DFT results

[r2SCAN+U and HSE06] strontium nickel tungstate (Sr2NiWO6) (I4/m): ion-clamped dielectric constant = 4.35, ionic contribution to the dielectric constant = 14.8, real part of the refractive index = 2.09, optical anisotropy Δn = 0.004, reflectance R (hν < Eg) = 0.124, high-frequency polarizability α∞ = 15.5 Å³ per formula unit
[r2SCAN and r2SCAN+rVV10] Ba2YInTe5 (Cmc21): ion-clamped dielectric constant = 7.56, ionic contribution to the dielectric constant = 6.51, real part of the refractive index = 2.75, optical anisotropy Δn = 0.167, reflectance R (hν < Eg) = 0.218, high-frequency polarizability α∞ = 53.4 Å³ per formula unit
[HSE06] W3MoSe2S6 (P3m1): ion-clamped dielectric constant = 10.9, real part of the refractive index = 3.30, optical anisotropy Δn = 1.342, reflectance R (hν < Eg) = 0.286, high-frequency polarizability α∞ = 41.1 Å³ per formula unit
[HSE06] SrMg2Bi2 (P-3m1): ion-clamped dielectric constant = 10.5, real part of the refractive index = 3.23, optical anisotropy Δn = 0.005, reflectance R (hν < Eg) = 0.278, high-frequency polarizability α∞ = 28.7 Å³ per formula unit
[r2SCAN and r2SCAN+rVV10] C4H7KO6 (Cc): ion-clamped dielectric constant = 2.35, ionic contribution to the dielectric constant = 2.21, real part of the refractive index = 1.53, optical anisotropy Δn = 0.089, reflectance R (hν < Eg) = 0.044, high-frequency polarizability α∞ = 12.8 Å³ per formula unit
[r2SCAN and r2SCAN+rVV10] BiCuO2 (P21/m): ion-clamped dielectric constant = 6.65, ionic contribution to the dielectric constant = 18.7, real part of the refractive index = 2.58, optical anisotropy Δn = 0.291, reflectance R (hν < Eg) = 0.195, high-frequency polarizability α∞ = 9.80 Å³ per formula unit
[HSE06] YNbN2 (P63/mmc): ion-clamped dielectric constant = 17.3, real part of the refractive index = 4.16, optical anisotropy Δn = 0.717, reflectance R (hν < Eg) = 0.375, high-frequency polarizability α∞ = 9.82 Å³ per formula unit
[HSE06] YBiNi2O6 (R3): ion-clamped dielectric constant = 4.85, real part of the refractive index = 2.20, optical anisotropy Δn = 0.081, reflectance R (hν < Eg) = 0.141, high-frequency polarizability α∞ = 16.1 Å³ per formula unit